Computed values

When ordered Ta$_2$Ga$_{0.5}$In$_{0.5}$C [P-6m2, #187] is calculated with PBEsol (remark: without LO-TO splitting), the highest phonon wavenumber at q = 0 (without LO–TO splitting) is 682 cm-1.

We ran r2SCAN on AlSiCN [P3m1, #156] (remark: without LO-TO splitting) and found that its highest phonon wavenumber at q = 0 (without LO–TO splitting) is 801 cm-1.

We ran PBEsol on Ca2AgInS4 [Cm] (remark: without LO-TO splitting) and found that its highest phonon wavenumber at q = 0 (without LO–TO splitting) is 296 cm-1.

We ran PBEsol on Cd$_6$ZnS$_7$ [R3m, #160] (remark: without LO-TO splitting) and found that its highest phonon wavenumber at q = 0 (without LO–TO splitting) is 322 cm-1.

When LiCdTeI [R3m] is calculated with PET-OMat-S+D3(BJ) (machine-learned potential) (remark: without LO-TO splitting), the highest phonon wavenumber at q = 0 (without LO–TO splitting) is 316 cm-1.

When TiPtS$_2$Se$_2$ [P3m1, #156] (-1% axial strain in the [1-100] direction) is calculated with rVV10 (remark: without LO-TO splitting), the highest phonon wavenumber at q = 0 (without LO–TO splitting) is 314 cm-1.

We ran PBEsol on TaMoVCrC$_2$ [P4mm, #99] (-1% axial strain in the [110] direction) (remark: without LO-TO splitting) and found that its highest phonon wavenumber at q = 0 (without LO–TO splitting) is 711 cm-1.

We ran r2SCAN on ordered W$_{0.5}$Mo$_{0.5}$O$_3$ [R3m, #160] (+1% axial strain in the [0001] direction) (remark: without LO-TO splitting) and found that its highest phonon wavenumber at q = 0 (without LO–TO splitting) is 1058 cm-1.

We ran PBEsol on MgIn$_2$SnAs$_4$ [I-42m, #121] (+1.5% equibiaxial strain in (001), other strain components zero) (remark: without LO-TO splitting) and found that its highest phonon wavenumber at q = 0 (without LO–TO splitting) is 270 cm-1.

We ran PET-OMat-S (machine-learned potential) on MnAlSn [Pnma] (-0.8% biaxial strain in the (001) plane) (remark: without LO-TO splitting) and found that its highest phonon wavenumber at q = 0 (without LO–TO splitting) is 347 cm-1.

When Sn$_3$Ge$_2$C [I-4m2, #119] (+1% axial strain in the [001] direction) is calculated with HSE06 (remark: without LO-TO splitting), the highest phonon wavenumber at q = 0 (without LO–TO splitting) is 468 cm-1.

When Ti$_3$MoAl$_2$ [P-3m1, #164] is calculated with PET-MAD-S 1.6 (machine-learned potential) (remark: without LO-TO splitting), the highest phonon wavenumber at q = 0 (without LO–TO splitting) is 358 cm-1.